Simulation summary

At the DFT (r2SCAN) level, an O atom (bonded to 2 In and 1 Ga at 1.85 to 2.15 Å) (the higher in coupling of 2 such) in non-crystalline In-Ga oxide of metal composition In:Ga = 2:1 (no defects, quench #2) (remark: such values missed their lab check; a learned potential made the glass) shows a ¹⁷O QCC (C_Q) of 5.92 MHz and an EFG asymmetry parameter η of 0.08.

According to HSE06 on r2SCAN geometries, a Zn atom (neighbours O at 1.90, 1.94, 1.95 and 2.25 Å; nearest metal Ga at 3.06 Å; 2.4 Å from the defect) at interstitial H (charge +1; as a hydroxyl; nearest metals Zn at 2.4 Å, Zn at 2.4 Å, Ga at 2.7 Å, In at 2.9 Å and Zn at 3.4 Å) in low-density amorphous structure of InGaZnO<sub>4</sub> at 4.75 grams per cubic centimetre (remark: such values missed their lab check; a learned potential made the glass) has a zinc-67 quadrupolar coupling C_Q of 28.4 MHz and an EFG asymmetry parameter η of 0.42.

According to r2SCAN+rVV10, the etch step (*Si)3SiH + I(g) → (*Si)3Si• + HI(g) (I• taking H) on hydrogen-terminated silicon (111) with one Si-H bond per top-layer atom (computational cell spanning 1.15 nm² in the surface plane) (remark: this method missed its lab check on barriers; semilocal DFT tends to lower or remove radicals' barriers; the saddle may be that of another motion; without the halogen atom's spin-orbit coupling) has an E(TS) − E(separated reactants) of -0.09 eV.

According to PBE0-D3(BJ)//ωB97X-D3(BJ), the reaction WH<sub>2</sub>Cl<sub>2</sub>(g) + e⁻ → WHCl<sub>2</sub>⁻(g) + H(g) (remark: not checked against measurements) has a thermochemical threshold E<sub>th</sub>(0 K) of 1.04 eV.

At the DFT (r2SCAN) level, a Ti atom (bonded to 5 N at 2.05 to 2.16 Å; 2.2 Å from the defect's centre; 4.3 Å into the electrode from the electrode's outer plane) at an N vacancy (4.3 Å into the electrode from the electrode's outer plane) in a stack of amorphous Al<sub>2</sub>O<sub>3</sub> sandwiched between TiN(001) electrodes with 5.2 additional O atoms/nm² (remark: one small model of the interface; the stack has a lower, rebuilt form) shows a Bader charge on Ti in the ground state of 1.54 e.

According to DFT (LDA), the perovskite phase of BaSnO<sub>3</sub> ((001) film at +1% biaxial strain, space group Fmmm) (remark: not checked against measurements; its symmetry isn't settled) has an energy cost of straining the stress-free cell of 13.1 meV per formula unit and an average in-plane stress (tensile positive) of 3.1 GPa.

At the optB88-vdW//rev-vdW-DF2 level, CH<sub>3</sub>NCH<sub>2</sub>(ads) on Al<sub>3</sub>Ta(110) with Al termination (remark: the same calculation in rev-vdW-DF2 missed its lab check on binding energies) shows a Gibbs free energy change on adsorption (harmonic) at 200 °C and 10 Pa of -0.23 eV, a Gibbs free energy change on adsorption (harmonic) at 300 °C and 10 Pa of 0.04 eV and a Gibbs free energy change on adsorption (harmonic) at 400 °C and 10 Pa of 0.32 eV.

According to ωB97M-V//r2SCAN+rVV10, the reaction Ru(tmm)(CO)3 → Ru(tmm)(CO)2* + CO (Ru(tmm)(CO)3 = tricarbonyl(trimethylenemethane)ruthenium) at a full inhibitor layer of acetylacetone (enol) (bound by Hacac + OH* → C5H7O2* + H2O; 2.0 per nm²) on a-TiO<sub>2</sub> with a surface OH coverage of 4.1 per nm² (cell footprint 1.46 nm²) (remark: not checked against measurements; one patch of a glass that a learned potential made) has an energy of the adsorbed products relative to the separated reactants of 0.20 eV and a ΔE, separated reactants → separated products of 0.45 eV.